Computed values

Within HSE06, antisite In on the P sublattice (In_P) in InP (charge -1, spin 1/2, about Cs symmetry, nucleus: In with 3 P at 2.56 to 2.61 Å and 1 In at 2.65 Å, 2.65 Å from the atom with the most spin, mean of 2 alike) is found to have a local spin population from Voronoi analysis of 0.038 electrons, a s-orbital spin population in the atom's PAW sphere of 0.006 electrons, a p-projected spin magnetization within the atom's PAW sphere of 0.025 electrons and a d-orbital spin population in the atom's PAW sphere of 0.006 electrons.
Within r2SCAN+rVV10 on r2SCAN geometries, cleavage through a sheet of Mo on Ta sites in the (10-10) plane of NTa (P-6m2) (WC-type, Mo at 2.95 atoms/nm² (1 per 4 primitive cells of the plane), neutral cell, cleavage between planes 1.70 Å apart, N outermost on one fracture face and Ta on the other) (remark: not checked against measurements; r2SCAN probably overstates the clean faces' magnetism; the clean faces are a reconstruction, which may need heat to form) is found to have a change in relaxed ideal work of fracture per Mo atom (energy at the new surface minus that in the bulk, negative if embrittling) of -0.02 eV, a relative change in relaxed work of separation with respect to the pure crystal of -0.2 % and a relaxed cleavage energy (sum over both faces) of 4.93 J/m^2.
A C atom (bonded to 3 H and N; one of 8 alike) of intact adsorbed Zr(NMe2)4 on clean NiSi(010) surface (indexed in Pnma with b as the shortest axis) (surface coverage 0.44 nm⁻²) was studied in r2SCAN on r2SCAN+rVV10 geometries (remark: the thin slab distorts; the surface is metastable, as it has a lower form; partly dissociated, with a bond stretched by over 18%; a charge-transfer final state, so the main line may lie higher), where its q_Bader(C) with the core hole (hole charge included) equals -0.77 e and its Bader electrons gained by the adsorbate upon core-hole creation (overestimates the charge transfer) equals 0.51.
Within r2SCAN, a substitutional N atom adjacent to a lattice vacancy (N_C–v_C) in diamond (C) (spin state with total moment 2 μB for defect charge -1 and 1 μB for defect charge -2) (remark: from an extrapolated curve; such barriers missed their lab check, and real ones can be far lower) is found to have an electron capture barrier from Marcus theory (initial charge state -1) of 0.01 eV.
Within r2SCAN+rVV10//rev-vdW-DF2, the reaction Rh(MeCp)(chd)* → Rh(chd)* + (MeCp)* on Rh(100) (chd: 1,3-cyclohexadiene) (remark: this method puts whole depositions too far uphill; an adsorbed state has a lower form, perhaps behind a barrier) is found to have a reaction energy relative to isolated adsorbed species, without coadsorbate interactions of -3.20 eV.
A substitutional Al impurity at the Zr site adjacent to a substitutional Hf impurity at the Zr site (Al_Zr–Hf_Zr) in monoclinic O2Zr (P2_1/c) (q = 0, S = 1/2, approximately C1 symmetry) was studied in DD-PBE0 on HSE06 geometries (remark: a lower, rearranged state exists), where its net unpaired spin on all aluminum atoms combined equals -0.01 electrons, its net unpaired spin on all hafnium atoms combined equals 0.00 electrons, its net unpaired spin on all oxygen atoms combined equals 1.03 electrons and its net unpaired spin on all zirconium atoms combined equals -0.03 electrons.
Within r2SCAN, a Ga atom (bonded to 4 O; 2.45 Å from the defect) at interstitial H (charge -1; as a hydroxyl; nearest metals Ga at 2.3 Å, Ga at 2.4 Å, In at 2.6 Å, In at 2.8 Å and Ga at 3.0 Å) in a-In-Ga-O (cation ratio In:Ga = 2:1) (remark: not checked against measurements; a learned potential made the glass; it may ionize in a larger cell; metals trap two of the electrons, and in HSE06 such forms are almost never as stable as charge +1; includes a lasting rearrangement of the glass; without the cell's charged background, about 0.2 eV higher per unit of positive charge; with the core hole its sign may differ) is found to have an initial-state chemical shift of the Ga 1s binding energy from its mean in the defect-free film of -0.03 eV and an initial-state chemical shift of the Ga 1s XPS binding energy from the same atom's defect-free value of 0.14 eV.
gaseous HfF4(thf) (name: tetrafluoro(tetrahydrofuran)hafnium) was studied in binary-encounter-Bethe (BEB) theory on G0W0 levels//ωB97X-D3(BJ) (remark: not checked against measurements), where its total electron-impact ionization cross section at 12 eV equals 0.0216 Å², its total electron-impact ionization cross section at 15 eV equals 0.684 Å², its total electron-impact ionization cross section at 20 eV equals 4.33 Å², its total electron-impact ionization cross section at 30 eV equals 10.7 Å², its total electron-impact ionization cross section at 50 eV equals 17.0 Å² and its total electron-impact ionization cross section at 70 eV equals 19.2 Å².
An O atom (bonded to 3 In; 3.10 Å from the defect) at an O vacancy (charge +2; the missing O was bonded to 2 In and 2 Zn; nearest metals Zn at 2.2 Å, In at 2.5 Å, Zn at 2.6 Å, In at 2.7 Å and Zn at 3.6 Å) in a-InGaZnO (In:Ga:Zn = 3:1:1) was studied in LAK on r2SCAN geometries (remark: such values missed their lab check; a learned potential made the glass), where its ¹⁷O quadrupolar coupling constant C_Q equals 5.06 MHz.
Within r2SCAN + Landauer transport, Ti at the fcc Cu Σ27 (115) symmetric tilt boundary about [1-10] (solute in place of Cu, solute density per area 3.01 nm⁻²) (remark: this method missed its lab check on pure metals' clean boundaries; may depend on the cell's size; may not be converged) is found to have a solute-induced increase in specific grain boundary resistance of 0.251 fΩ m², a resistance-area product of 0.372 fΩ m², an average probability of electron reflection of 29.6 % and a Landauer G/A of 0.7949 ×10¹⁵ S/m².
Within HISS, F on O's site in amorphous Ga-Zn oxide (Ga:Zn = 1:5) (at an O site originally bonded to Zn at 1.82 Å, Zn at 2.05 Å, Zn at 2.12 Å, Zn at 2.18 Å) (remark: a learned potential made the glass; not checked against measurements; one site in one model) is found to have a Fermi level, counted upwards from the conduction band minimum, at which the ion takes two electrons and parts into a neutral O vacancy and a distant ion (charge +1) of -0.06 eV.
The reaction Ge-Ge + NH3 → Ge-NH2 + H-Ge of one molecule with one Ge-Ge bond in GeSe with an amorphous structure (at one 2.5 Å bond picked for a low transition state, with the attacked Ge bonded to 4 Ge, and the leaving Ge to 3 Se and 1 Ge at angles of 92°, 93° and 148° to the bond) was studied in r2SCAN+rVV10 (remark: not checked against measurements; a learned potential made the glass), where its initial-state energy (molecule next to the bond) referenced to the free gas and the bare glass equals 0.48 eV.
A C atom (bonded to 3 F and C; C-F 1.35 to 1.36 Å, C-C 1.49 Å) of intact adsorbed hexafluoroacetylacetone (enol) on TiN(111), with a full layer of NH in the places of the next N (coverage 1.08 per nm²) was studied in r2SCAN ΔSCF on r2SCAN+rVV10 geometries (remark: not checked against measurements; an idealized termination; a bond of the surface opens), where its core-level C 1s binding-energy shift (relative to C bonded to 3 F and C in gaseous Hhfac, 1.34, 1.34, 1.34 and 1.52 Å from its heavy neighbours, after adding the adsorbate-free surface's work function) equals -4.57 eV, its initial-state part of the C 1s shift (relative to C bonded to 3 F and C in gaseous Hhfac, 1.34, 1.34, 1.34 and 1.52 Å from its heavy neighbours, after adding the adsorbate-free surface's work function) equals -2.71 eV and its final-state (screening) part of the C 1s shift (relative to C bonded to 3 F and C in gaseous Hhfac, 1.34, 1.34, 1.34 and 1.52 Å from its heavy neighbours, after adding the adsorbate-free surface's work function) equals -1.86 eV.
Si adsorbed at the Ni termination of δ-Ni2Si(100) (b < a < c axis convention) in the presence of 2.9 pre-adsorbed PF3 per nm² (periodic surface cell of 1.05 square nanometres) was studied in optB88-vdW//rev-vdW-DF2 (remark: the same calculation in rev-vdW-DF2 missed its lab check on clean surfaces), where its ΔE_form (ref. SiH4(g) and H2(g)) equals -0.37 eV.
Within LAK on r2SCAN geometries, an O atom (bonded to 1 Ga and 2 Zn; 2.86 Å from the defect) at an O vacancy holding one H (charge +1; as H on metal; the missing O was bonded to 1 Ga and 3 Zn; nearest metals Zn at 1.8 Å, Zn at 1.9 Å, Zn at 2.8 Å, Ga at 3.0 Å and Zn at 3.2 Å) in a-Ga-Zn-O (cation ratio Ga:Zn = 1:2) (remark: such values missed their lab check; a learned potential made the glass; includes a lasting rearrangement of the glass) is found to have a ¹⁷O quadrupolar coupling constant C_Q of 4.77 MHz.
Within DD-PBE0 on HSE06 geometries, F on O's site next to Ga on Sn's site in rutile SnO2 (P42/mnm) (charge +1, spin 1/2, about Cs symmetry, nucleus: Sn with 6 O at 2.02 to 2.21 Å, 2.21 Å from the atom with the most spin) (remark: the isotropic part lacks core polarization) is found to have a Fermi contact term of the ¹¹⁹Sn hyperfine interaction of 109 MHz and an A_dip(¹¹⁹Sn) (A∥ = A_iso + 2A_dip) of 6.04 MHz.
A substitutional Al atom adjacent to a substitutional B atom (Al_Si–B_Si) in Si (spin state with total moment 1 μB for defect charge -1 and 0 μB for defect charge -2) was studied in HISS (remark: the pair isn't bound at some charges), where its mass-weighted structural difference ΔQ = (Σ m_i ΔR_i²)^½ between charge states -1 and -2 equals 1.13 amu^½ Å and its largest atom displacement on changing charge state, -1/-2 equals 0.12 Å.
the N-terminated rock-salt TaN(111) / C54 TiSi2(001) junction (bottom first and top last, 7:3 matched surface cells, strain ε_max = 0.3%, close-packed directions offset by 18° from each crystal to the one above, unit cell with a shortest and c longest) was studied in PBEsol + SOC + Landauer transport (remark: the same calculation in r2SCAN missed its lab check on sharp joins of pure metals; an idealized interface; a layer is distorted or partly rebuilt), where its resistance-area product equals 2.39 fΩ m², its mean electron reflection probability for incidence from the upper TiSi2 equals 49.0 % and its Landauer G/A equals 0.2751 ×10¹⁵ S/m².
HCOOH* → CHOH* + O* on Ru(10-15) precovered with 2.2 tmm nm⁻² (1.35 nm² cell, tmm: trimethylenemethane) was studied in RPBE//rev-vdW-DF2 (remark: not checked against measurements; the layer rearranges into a lower form than its reference; an adsorbed state may be short-lived; the layer has a lower arrangement that the search missed; the search may have missed a lower arrangement of the layer), where its reaction energy relative to isolated adsorbed species, without coadsorbate interactions equals -0.67 eV.
Si-H cleavage by HF2⁻(aq) in Si(SiH3)3-H (cluster model for Si) (plus 4 explicit H2O, etchant conc. 1 M, proceeding directly with no adduct on a path other than the lowest found) was studied in ωB97M-V/SMD//B3LYP-D4 (remark: this method missed its lab check), where its activation free energy at 25 °C (largest rise from the reactants or any earlier minimum) equals 88.9 kJ/mol.
P on Si's site next to Sn on Si's site in α-quartz SiO2 (P3221) (in its lowest form at each charge) was studied in HSE06 (remark: the supercell may bias an open shell's anisotropy; not checked against measurements), where its ΔE_f (q = 0) at a hydrostatic volume change ΔV/V_0 = -1.5% equals 50 meV, its ΔE_f (q = 0) at a hydrostatic volume change ΔV/V_0 = +1.5% equals -45 meV, its formation energy at -2% (001) biaxial strain relative to the unstrained crystal, q = 0 equals 64 meV, its formation energy at +2% (001) biaxial strain relative to the unstrained crystal, q = 0 equals -52 meV, its formation energy at -1% strain under [100] uniaxial stress relative to the unstrained crystal, charge state 0, energetically most favourable orientation equals -20 meV and its formation energy at +1% strain under [100] uniaxial stress relative to the unstrained crystal, charge state 0, energetically most favourable orientation equals -36 meV.
Within PBEsol + non-self-consistent spin-orbit coupling on rescaled r2SCAN geometries, a free-standing 0.44 nm thick (10-10) film of Al3Pd2 (P-3m1) (thickness 4 atomic layers, two Al-terminated surfaces, T = 300 K, I ∥ [0001]) (remark: not checked against measurements; very sensitive to the Fermi level) is found to have a conductance per unit width in the ballistic limit (Fermi energy shifted by -0.2 eV) of 1.04 G₀/nm, a conductance per unit width in the ballistic limit (Fermi energy shifted by -0.1 eV) of 0.762 G₀/nm, a conductance per unit width in the ballistic limit (Fermi energy shifted by +0.1 eV) of 1.75 G₀/nm and a conductance per unit width in the ballistic limit (Fermi energy shifted by +0.2 eV) of 1.87 G₀/nm.
Within r2SCAN, an O atom (bonded to 3 In and 1 Zn; 3.94 Å from the defect) at interstitial H (charge +1; as a hydroxyl; nearest metals Zn at 2.4 Å, In at 2.5 Å, Zn at 2.7 Å, In at 2.8 Å and Ga at 2.8 Å) in amorphous In-Ga-Zn oxide (In:Ga:Zn = 3:1:2) (remark: such values missed their lab check; a learned potential made the glass) is found to have a ¹⁷O quadrupolar coupling constant C_Q of -2.71 MHz and an electric field gradient asymmetry parameter of 0.58.
Within r2SCAN, an In atom (with a share of the trapped electrons; neighbours O at 2.18, 2.18 and 2.24 Å; nearest metal Zn at 2.56 Å; 1.91 Å from the defect) at an O vacancy holding one H (charge -1; as H on metal; the missing O was bonded to 2 In and 2 Zn; nearest metals Zn at 1.9 Å, In at 1.9 Å, Zn at 2.4 Å, In at 2.6 Å and Zn at 3.0 Å) in amorphous In-Zn oxide (In:Zn = 1:2) (remark: a learned potential made the glass; it may ionize in a larger cell; metals trap two of the electrons, and in HSE06 such forms are almost never as stable as charge +1) is found to have a gain ΔN_s in sphere-integrated s-state occupation, referenced to the same atom in the defect-free system of 0.23.